Lu₂Pd₂Pb [P4/mbm] by r2SCAN => principal EFG component Vzz at the Lu site 16.2 ×10²¹ V/m², EFG asymmetry (Lu) 0.48, magnitude of the Lu quadrupole coupling constant 1371 MHz, highest zero-field quadrupole resonance frequency of the Lu nuclei 287 MHz, principal EFG component Vzz at the Pd site 10.3 ×10²¹ V/m², EFG asymmetry (Pd) 0.54
Cu₃TaTe₂Se₂ [Cmm2] by r2SCAN+rVV10 => mh* (∥ a) 0.38 m₀, mh* along c 0.53 m₀, hole eff. mass (b direction) 0.81 m₀
C₁₄H₁₂N₂O₁₀Zn [P2₁/c] by r2SCAN+rVV10 => formation enthalpy -0.61 eV atom⁻¹
YRuSb₂ [P4/nmm] by r2SCAN => shear modulus μ 48.9 GPa, elastic modulus 124 GPa, negative ratio of transverse to axial strain 0.26, ρ 7.81 g/cm^3, bulk modulus 86.2 GPa, elastic anisotropy index Aᵁ 0.22
BiScS₂ [P1] by r2SCAN+rVV10 => elastic stiffness C45 -5.2 GPa, elastic stiffness C46 0.4 GPa, elastic stiffness C56 0.0 GPa
Y₂Ru₅Ga₉ [I4/mmm] by r2SCAN => Ga 4p orbital occupancy per atom 2.1, centre of gravity of the occupied Ga 4p states with respect to the Fermi energy -3.96 eV
Cs₂CrCl₅·4H₂O [C2/c] by r2SCAN+U => magnitude of the Cr quadrupole coupling constant 4.08 MHz, highest zero-field quadrupole resonance frequency of the Cr nuclei 2.29 MHz
Mg₂Rh₅PdB₂ [P4/mbm] by r2SCAN => reflectivity (450 nm) 53 %, reflectivity (550 nm) 61 %, reflectivity (633 nm) 63 %, reflectivity (650 nm) 63 %
Li₃Tl₃PdO₈ [R-3m] by r2SCAN => average Li Bader charge 0.91 e, average Tl Bader charge 1.52 e, average Pd Bader charge 1.47 e, average O Bader charge -1.10 e
Ca3Pd2Au2 [C2/m] by r2SCAN => mean atomic volume 22.2 Å³ per atom
Nb₄Ir₅Sb₅ [I-4] by r2SCAN shifted to the HSE06 gap => n∞ 4.00, ε_inf 16.0, refractive index at 589 nm 5.14, long-wavelength birefringence 0.015, birefringence Δn at 589 nm 0.027, direct optical absorption onset E_onset at 1 μm⁻¹ 1.92 eV
SrFe₂(PO₄)₂ [P2₁/c] by r2SCAN+U shifted to the HSE06 gap => n∞ 1.72, ε_inf 2.95, refractive index at 589 nm 1.74, long-wavelength birefringence 0.024, birefringence Δn at 589 nm 0.026, constringence 53